r²SCAN+rVV10 predicts that BC$_{3}$PSi$_{3}$ (R3m, No. 160) has a calculated energy gap of 1.10 eV.
HSE06 predicts that NaDyF4 (P1) (remark: 4f levels left out) has a calculated energy gap of 9.71 eV.
HSE06 predicts that Bi$_{2}$Cu$_{3}$La$_{3}$Sb$_{2}$ (I2$_{1}$3, No. 199) has a calculated energy gap of 0.50 eV.
HSE06 predicts that BC$_{3}$FK$_{2}$ (Pmm2, No. 25) has a calculated energy gap of 1.06 eV.
HSE06 predicts that AsIn$_{2}$PSr (P6$_{3}$mc, No. 186) has a calculated energy gap of 0.65 eV.
TASK gives InKOS (I2$_{1}$2$_{1}$2$_{1}$, No. 24) a calculated energy gap of 3.39 eV.
HSE06 gives monteponite (CdO) a calculated energy gap of 0.93 eV. Experiment gives it an optical gap of 2.3 eV (undoped).
G0W0 with spin-orbit coupling gives B$_{4}$GeO$_{7}$ (Pmn2$_{1}$, No. 31) a calculated energy gap of 6.81 eV.
r2SCAN predicts that CsFe$_{4}$Te$_{4}$ (C2/m, No. 12) has a calculated energy gap of 0.00 eV.
r2SCAN predicts that Ba$_{2}$Nb$_{12}$O$_{32}$Ta$_{3}$ (R3, No. 146) has a calculated energy gap of 0.00 eV.
HSE06 predicts that F$_{2}$O$_{2}$SnZn (Pmma, No. 51) has a calculated energy gap of 3.63 eV.
r²SCANh predicts that BNdO$_{6}$W (P2$_{1}$, No. 4) (remark: 4f levels left out) has a calculated energy gap of 4.94 eV.
GW (G0W0 from r²SCAN) gives Ga$_{2}$MgO$_{4}$ (P4$_{1}$22, No. 91) a calculated energy gap of 5.66 eV.
HSE06 gives La$_{2}$O$_{9}$Se$_{3}$ (P$\bar{1}$, No. 2) a calculated energy gap of 5.10 eV.
HSE06 gives half-Heusler GeNiTi (F$\bar{4}$3m, No. 216) a calculated energy gap of 0.85 eV.
r2SCAN gives AlO$_{4}$V (I4$_{1}$md, No. 109) a calculated energy gap of 1.03 eV.